[DFT-PBEsol] FePd3Au (space group C2/c, No. 15): magnetic moment per atom = 0.78 Bohr magnetons per atom
[DFT-HSE06] Fe2Co3Pd3 (space group P3m1, No. 156), (11-20) slab, thickness t = 4.0 Å: magnetic moment per atom = 1.72 Bohr magnetons per atom
[HSE03] CoAl (space group P3m1): magnetic moment per atom = 0.84 Bohr magnetons per atom
[r2SCAN+rVV10] chromium antimony trisulfide (CrSbS3) (space group Pnma, No. 62), (001) slab, thickness t = 12.5 Å: magnetic moment per atom = 0.60 Bohr magnetons per atom
[DFT-r2SCAN] La2Fe2O3S2 (space group I4/mmm, No. 139): magnetic moment per atom = 0.89 Bohr magnetons per atom
[DFT-PBEsol] CrFe2Al (space group P4/mmm, No. 123), (110) slab, thickness t = 3.9 Å (remark: doubtful): magnetic moment per atom = 0.36 Bohr magnetons per atom
[DFT-HSE06] CaCo2Sb2 (space group I4/mmm, No. 139): magnetic moment per atom = 0.63 Bohr magnetons per atom
[DFT-PBEsol] VSn, (10-11) surface slab, ≈8 Å thick, Sn → Ge substitution at the outermost Sn sites: magnetic moment per atom = 0.05 Bohr magnetons per atom
[BLYP] CrCoIr2 (space group P4/mmm, No. 123) (remark: doubtful): magnetic moment per atom = 0.23 Bohr magnetons per atom
[DFT-PBEsol] TlCoBiCl6 (space group P312, No. 149): magnetic moment per atom = 0.33 Bohr magnetons per atom
[GAM] HoCd2 (space group P6/mmm, No. 191): magnetic moment per atom = 1.16 Bohr magnetons per atom
[DFT-PBEsol] Fe4Ir, (110) surface slab, around 9 Å thick, {310} surface in the parent cubic setting, substitutional Mo on the outermost Fe sites: magnetic moment per atom = 1.48 Bohr magnetons per atom